Calculated properties

WV5O12 in Cmmm, (010) face
functional: PET-MAD, on structures that it relaxed and DFT didn't
remark: on (010), O next to V, H to O
activation energy for dissociative chemisorption of H2O(g) (ML potential energies and geometries): 0.35 eV
H2O dissociation barrier from the adsorbed state, with energies and relaxed structures from a machine-learned interatomic potential: 1.40 eV
ETS for H2O dissociation (relaxed and evaluated with an ML potential): 0.35 eV
machine-learned force field (MLFF) energy of side-by-side H2O dissociation products at MLFF-optimized geometries: 0.33 eV

Pb3Rh8Sc6 in P4/mmm, (100) face
functional: PET-MAD, on structures that it relaxed and DFT didn't
remark: on the Sc7Rh8Pb2 side of (100), with the saddle 0.84 eV below the gas
activation energy for dissociative chemisorption of H2O(g) (ML potential energies and geometries): 0.00 eV

Sn2AgRh5 in I4_1/amd, (102) face
functional: PET-MAD, on structures that it relaxed and DFT didn't
remark: on (102), next to Rh
activation energy for dissociative chemisorption of H2O(g) (ML potential energies and geometries): 0.34 eV
H2O dissociation barrier from the adsorbed state, with energies and relaxed structures from a machine-learned interatomic potential: 0.74 eV
ETS for H2O dissociation (relaxed and evaluated with an ML potential): 0.34 eV

PtIr in C2/m, (31-3) face
functional: PET-MAD, on structures that it relaxed and DFT didn't
remark: on (31−3), O next to Ir, H to Pt
activation energy for dissociative chemisorption of H2O(g) (ML potential energies and geometries): 0.20 eV
H2O dissociation barrier from the adsorbed state, with energies and relaxed structures from a machine-learned interatomic potential: 0.72 eV
ETS for H2O dissociation (relaxed and evaluated with an ML potential): 0.20 eV
machine-learned force field (MLFF) energy of side-by-side H2O dissociation products at MLFF-optimized geometries: -0.13 eV

anatase-type ZrO2 in I41/amd, (101) surface
functional: PET-MAD, on structures that it relaxed and DFT didn't
remark: on (101), with the saddle 0.49 eV below the gas
activation energy for dissociative chemisorption of H2O(g) (ML potential energies and geometries): 0.00 eV

TiZrHfSi4SbSe in Amm2, (001) face
functional: PET-MAD, on structures that it relaxed and DFT didn't
remark: on the first side of (001), O next to Zr, H to Se
activation energy for dissociative chemisorption of H2O(g) (ML potential energies and geometries): 1.35 eV
H2O dissociation barrier from the adsorbed state, with energies and relaxed structures from a machine-learned interatomic potential: 1.75 eV
ETS for H2O dissociation (relaxed and evaluated with an ML potential): 1.35 eV
machine-learned force field (MLFF) energy of side-by-side H2O dissociation products at MLFF-optimized geometries: 1.26 eV

Zr4Pt13Au3 in C2/m, (001) surface
functional: PET-MAD, on structures that it relaxed and DFT didn't
remark: on (001), O next to Au, H to Pt
activation energy for dissociative chemisorption of H2O(g) (ML potential energies and geometries): 1.12 eV
H2O dissociation barrier from the adsorbed state, with energies and relaxed structures from a machine-learned interatomic potential: 1.43 eV
ETS for H2O dissociation (relaxed and evaluated with an ML potential): 1.12 eV
machine-learned force field (MLFF) energy of side-by-side H2O dissociation products at MLFF-optimized geometries: 0.98 eV

Mo3Si4 in I4/mmm, (110) face
functional: PET-MAD, on structures that it relaxed and DFT didn't
remark: on (110), with the saddle 0.15 eV below the gas
activation energy for dissociative chemisorption of H2O(g) (ML potential energies and geometries): 0.00 eV

BiLiO3 in C2/m, (001) face
functional: PET-MAD, on structures that it relaxed and DFT didn't
remark: on (001), O next to Bi, H to O
activation energy for dissociative chemisorption of H2O(g) (ML potential energies and geometries): 1.03 eV
H2O dissociation barrier from the adsorbed state, with energies and relaxed structures from a machine-learned interatomic potential: 1.62 eV
ETS for H2O dissociation (relaxed and evaluated with an ML potential): 1.03 eV
machine-learned force field (MLFF) energy of side-by-side H2O dissociation products at MLFF-optimized geometries: 1.00 eV

Co6LiGe6 in P6/mmm, (10-11) face
functional: PET-MAD, on structures that it relaxed and DFT didn't
remark: on (10−11), with the saddle 0.08 eV below the gas
activation energy for dissociative chemisorption of H2O(g) (ML potential energies and geometries): 0.00 eV